Calculated properties

Crystal  Space group  Theory  Remark  ΔE_mix vs. Pm K3RbAg2Bi2 and Pm Na3RbAg2Bi2 [meV/atom]
K2NaRbAg2Bi2  Pm  HSE06  doubtful: it includes the strain energy of another functional's geometry  2.968